Formula, Symmetry, Case, Method, Result
Sb3Ga2N4As, R3m, on the lattice of In3Ga2N4As, hybrid DFT (HSE06), calculated band gap 0.00 eV
HfTaC2 (hafnium tantalum carbide), R-3m, -, DFT (r2SCAN), resistivity from phonons at 300 K (in the basal plane) 17.35 μΩ cm; resistivity from phonons at 300 K (along c) 15.65 μΩ cm; electron-phonon coupling constant λ 0.587; electrons' mean free path at 300 K 6.263 nm